Formula & System & Functional & Remark & Result \\
\hline
amorphous InGaZnO$_4$ quenched at 270 K/ps & Zn atom (bonded to 4 O; 3.11 Å from the defect) at interstitial H (charge -1; as a hydroxyl; nearest metals Ga at 2.4 Å, In at 2.5 Å, Zn at 2.6 Å, In at 2.7 Å and Zn at 2.7 Å) & LAK on r²SCAN geometries & such values missed their lab check; a learned potential made the glass; it may ionize in a larger cell; metals trap two of the electrons, and in HSE06 such forms are almost never as stable as charge +1; includes a lasting rearrangement of the glass & C_Q(⁶⁷Zn) -16.6 MHz \\
amorphous Ga-Zn-O with Ga:Zn = 1:5 & Zn atom (bonded to 4 O; 2.55 Å from the defect) at an O vacancy holding two H (charge +2; as one H on metal and a hydroxyl; the missing O was bonded to 2 Ga and 1 Zn; nearest metals Ga at 1.4 Å, Zn at 1.9 Å, Ga at 2.3 Å, Zn at 3.6 Å and Zn at 3.6 Å) & HSE06 on r²SCAN geometries & such values missed their lab check; a learned potential made the glass; includes a lasting rearrangement of the glass & C_Q(⁶⁷Zn) 23.2 MHz \\
amorphous In-Ga-Zn-O (In:Ga:Zn = 3:1:2) & Zn atom (bonded to 4 O at 1.94 to 2.10 Å), quenched, defect-free, sample ID 7 & r²SCAN with semicore states & such values missed their lab check; a learned potential made the glass & C_Q(⁶⁷Zn) 17.1 MHz \\
amorphous In-Ga-Zn-O (In:Ga:Zn = 4:2:3) & Zn atom (bonded to 4 O; 3.84 Å from the defect) at interstitial H (charge -1; as H on metal; nearest metals In at 1.9 Å, In at 1.9 Å, Ga at 2.8 Å, Ga at 2.9 Å and In at 3.2 Å) & LAK on r²SCAN geometries & such values missed their lab check; a learned potential made the glass; usually not the lowest form at this charge & C_Q(⁶⁷Zn) 22.5 MHz \\
amorphous In-Ga-Zn oxide (In:Ga:Zn = 1:1:2) & Zn atom (bonded to 4 O; 2.34 Å from the defect) at interstitial H (charge -1; as a hydroxyl; nearest metals Zn at 2.3 Å, In at 2.5 Å, In at 2.8 Å, Zn at 2.8 Å and Ga at 3.1 Å) & r2SCAN & such values missed their lab check; a learned potential made the glass; it may ionize in a larger cell; metals trap two of the electrons, and in HSE06 such forms are almost never as stable as charge +1; includes a lasting rearrangement of the glass & C_Q(⁶⁷Zn) -7.6 MHz; η (EFG) 0.50 \\
amorphous In-Zn-O with In:Zn = 1:3 & Zn atom (bonded to 4 O; 3.82 Å from the defect) at interstitial H (charge +1; as a hydroxyl; nearest metals Zn at 2.4 Å, Zn at 2.4 Å, Zn at 2.4 Å, In at 2.5 Å and In at 2.7 Å) & HSE06 on r²SCAN geometries & such values missed their lab check; a learned potential made the glass; the sign means little, as η is near 1 & C_Q(⁶⁷Zn) 16.3 MHz \\
amorphous In-Zn-O with In:Zn = 1:1 & Zn atom (bonded to 4 O at 1.91 to 2.07 Å) (the lower in coupling of 2 such), quenched, defect-free, sample ID 4 & LAK on r²SCAN geometries & such values missed their lab check; a learned potential made the glass; the sign means little, as η is near 1 & C_Q(⁶⁷Zn) 18.2 MHz \\
amorphous In-Ga-Zn oxide (In:Ga:Zn = 1:3:6) & Zn atom (bonded to 3 O and 1 H; to 3 O without the defect; 1.75 Å from the defect) at interstitial H (charge -1; as H on metal; nearest metals Zn at 1.7 Å, Zn at 1.7 Å, Zn at 2.9 Å, Ga at 3.0 Å and Zn at 3.3 Å) & r2SCAN & such values missed their lab check; a learned potential made the glass; usually not the lowest form at this charge; includes a lasting rearrangement of the glass & C_Q(⁶⁷Zn) 40.3 MHz; η (EFG) 0.20 \\